Computed values

| Formula | Space group | Case | Theory | Remark | Result |
|---|---|---|---|---|---|
| InZn4Pt3La2 | P-4m2 | neutral In on the La site, 30-site supercell, all Δμ = 0 relative to the elemental phases | N12 | doubtful: it includes the strain energy of another functional's geometry | formation energy 2.38 eV |
| Zn2CuTa | P4mm | (110) slab, 4.0 Å thin film | vdW-DF-cx | - | work function 3.64 eV |
| ordered Hg0.5Zn0.5Se | P-4m2 | As substituting for Se, 1/16 substitution | r²SCAN+D4 | doubtful: it includes the strain energy of another functional's geometry | substitution energy 1.61 eV |
| tetragonal TiPbO3 | P4mm | Sr substituting for Ti, 1/8 substitution | DFT (r2SCAN) | - | calculated widest gap near the Fermi level 2.298 eV; calculated gap between filled and empty levels 0.000 eV |
| Ir3RuS8 | R-3 | - | DFT-PBEsol | - | formation energy -0.51 eV/atom |
| Ir3V | Pm-3m | Li substituting for vanadium, 1/8 substitution | DFT-PBEsol | - | density of states within about 0.4 eV of the Fermi level 0.647 states/eV per atom |
| Pd9Mg2Ca | P4/mmm | neutral missing Pd atom (site 1 of 4), 24-site supercell, all Δμ = 0 relative to the elemental phases | DFT-PBEsol | - | formation energy 1.05 eV |
| MnTl2MgF6 | Fm-3m | S substituting for F, 1/18 substitution | SOGGA | doubtful: the moment doesn't fit the electron count, so bands are partly filled on this k-mesh | calculated widest gap near the Fermi level 1.280 eV; calculated gap between filled and empty levels 0.000 eV |
| Sn2Pb3S4Se | I4mm | (110) slab, 11.7 Å thin film | DFT-PBEsol | - | electron affinity 3.37 eV |
| Cs3K2AgSb2 | R-3m | (11-20) surface, 9.3 Å film | DFT (r2SCAN) | - | electron affinity 2.05 eV |
| Ni7Ti6 | R-3m | (10-11) slab, 4.0 Å thin film | DFT-PBEsol | - | density of states within about 0.2 eV of the Fermi level 1.513 states/eV per atom |
| Hg4CdSe3Te2 | Cm | neutral Te on the Se site (site 2 of 3), 30-site supercell, all Δμ = 0 relative to the elemental phases | r²SCAN+D3(BJ) | doubtful: it includes the strain energy of another functional's geometry | formation energy 0.10 eV |
| TaTi5Sb2 | P-4m2 | neutral Ti on the Sb site, supercell size: 32 atoms | r²SCAN+SOC | - | density of states within about 0.4 eV of the Fermi level 1.260 states/eV per atom |
| Zn2SrGeSi | I4mm | (100) slab, 6.5 Å thin film | hybrid DFT (HSE06) | doubtful | density of states within about 0.2 eV of the Fermi level 0.364 states/eV per atom |
| BiCu2KCl6 | P-1 | neutral missing Cu atom, supercell size: 30 atoms | hybrid DFT (HSE06) | - | calculated widest gap near the Fermi level 3.115 eV; calculated gap between filled and empty levels 0.074 eV; net spin moment of the cell 1 μB; largest spin moment on one atom 0.321 μB |
| Nb2MnFe2Al | Cmcm | - | PET-OMat-S (machine-learned potential) | - | formation energy -0.28 eV/atom |
| MgZr2As2 | P4/mbm | - | HSE03 | - | calculated band gap 0.00 eV |
| H8N2ClF | F-43m | - | DFT (r2SCAN) | - | mean electron effective mass 0.44 m_e |
| CsAgRuBr5Cl | P1 | - | DFT-PBEsol | - | net magnetic moment 0.22 μB/atom |
| HfZrSn | P4/nmm | - | hybrid DFT (HSE06) | - | density of states within about 0.2 eV of the Fermi level 0.550 states/eV per atom |
| Sn3Bi2As6 | Cm | - | DFT-PBEsol | - | lattice constant a 7.110 Å; lattice constant b 4.110 Å; lattice constant c 18.62 Å |
| ordered GaP0.375As0.625 | Cm | neutral missing P atom (site 1 of 3), supercell size: 32 atoms | hybrid DFT (HSE06) | - | calculated widest gap near the Fermi level 0.254 eV; calculated gap between filled and empty levels 0.000 eV |
| GaAu2Sb | I-42d | (110) slab, 11.2 Å thin film | DFT (LDA) | doubtful: the cells may differ in a second way, such as a distortion that only some of them made, so their differences needn't come from the stated change | work function 4.70 eV |
| Nb5Si3 | Fmmm | vanadium substituting for Nb (4-fold site), 1/20 substitution | r²SCAN+SOC | - | density of states within about 0.4 eV of the Fermi level 0.408 states/eV per atom |